* CaRh6Ge3Si (P-6m2): r2SCAN interband ε2 (0.5 eV) 46, interband ε2 (0.75 eV) 37, interband ε2 (1 eV) 39, interband ε2 (1.25 eV) 30, interband ε2 (1.5 eV) 26, interband ε2 (2 eV) 21
* YIrP (P213): r2SCAN interband ε2 (3 eV) 13, interband ε2 (5 eV) 7.8
* Ti3NiZn2 (P4/mmm): r2SCAN interband ε2 (3 eV) 15, interband ε2 (5 eV) 7.5
* Ag5Ga2Al2 (C2/m): r2SCAN interband ε2 (0.5 eV) 109, interband ε2 (0.75 eV) 79, interband ε2 (1 eV) 58, interband ε2 (1.25 eV) 42, interband ε2 (1.5 eV) 35, interband ε2 (2 eV) 22
* Zr6RhSn2 (P-62m): r2SCAN interband ε2 (3 eV) 12, interband ε2 (5 eV) 9.8
* TaCu (Pmmn): r2SCAN interband ε2 (0.5 eV) 21, interband ε2 (0.75 eV) 26, interband ε2 (1 eV) 30, interband ε2 (1.25 eV) 25, interband ε2 (1.5 eV) 27, interband ε2 (2 eV) 25
* MgAu6Zn2 (P-3m1): r2SCAN interband ε2 (3 eV) 6.2, interband ε2 (5 eV) 4.5
* Y2Au3Ga5 (P-4m2): r2SCAN interband ε2 (3 eV) 15, interband ε2 (5 eV) 6.3
* AuIn8Bi2 (C2/m): r2SCAN interband ε2 (3 eV) 11, interband ε2 (5 eV) 2.8
* Pd8Bi2Sb (C2/m): r2SCAN interband ε2 (3 eV) 11, interband ε2 (5 eV) 6.6
* Pd3In2Ga2 (Immm): r2SCAN interband ε2 (3 eV) 11, interband ε2 (5 eV) 7.3
* InSn3 (P-6m2): r2SCAN interband ε2 (3 eV) 6.4, interband ε2 (5 eV) 1.4
* Rh4Pt5Zn (P4/mmm): r2SCAN interband ε2 (0.5 eV) 220, interband ε2 (0.75 eV) 111, interband ε2 (1 eV) 61, interband ε2 (1.25 eV) 45, interband ε2 (1.5 eV) 35, interband ε2 (2 eV) 24
* VNiAl2 (P4/mmm): r2SCAN interband ε2 (0.5 eV) 24, interband ε2 (0.75 eV) 21, interband ε2 (1 eV) 28, interband ε2 (1.25 eV) 33, interband ε2 (1.5 eV) 37, interband ε2 (2 eV) 27
* AuGeS (Pca21): r2SCAN interband ε2 (0.5 eV) 42, interband ε2 (0.75 eV) 23, interband ε2 (1 eV) 15, interband ε2 (1.25 eV) 13, interband ε2 (1.5 eV) 9.7, interband ε2 (2 eV) 23
* La2Al3Si2 (C2/m): r2SCAN interband ε2 (3 eV) 18, interband ε2 (5 eV) 7.9